Calculated properties

With DFT (PBEsol), we obtain for a neutral niobium antisite on the hafnium site in trigonal TiHfNbC₃ in P3m1, trigonal (24-atom supercell, referenced to the pure elements) a defect formation energy of 0.7 eV.
Calculations on a neutral C vacancy (site 1 of 3) in Hf2Mo2C3 in R3m (28-atom cell, from the pure elements) with DFT (r2SCAN) yield a defect formation energy of 2.1 eV.
Calculations on a neutral chlorine vacancy in tetragonal caesium tetrachloropalladate(II) (Cs₂PdCl₄) in P4/mmm, tetragonal (28-atom supercell, referenced to the pure elements) with DFT (PBEsol) yield a defect formation energy of 2.5 eV.
With PET-MAD-S 1.6 (machine-learned potential), we obtain for a neutral Te vacancy in TiMoSe2Te2 in P-6m2 (24-atom cell, from the pure elements) (remark: doubtful: it includes the strain energy of another functional's geometry) a defect formation energy of 1.5 eV.